First-principles data

Q: What does a learned potential give for CoNiSi2 (space group P21) (pair: Co Ni)?
A: The cost of the cheapest exchange of two atoms by a learned potential, in cells that it relaxed and DFT didn't is -0.01 eV and the height of the lowest other order in the smallest cells, or in any if it lies clearly below the crystal, by a learned potential, in cells that it relaxed and DFT didn't is -3 meV per atom.

Task: estimate the the study of doping limits (r2SCAN+rVV10, against HSE06's band edges) result for Al2Mg5Te4Se4 (space group I-4m2, no. 119).
Answer: p-type doping limit above the valence-band top 1.24 eV, n-type doping limit below the conduction-band bottom 0.45 eV and lower doping limit 0.45 eV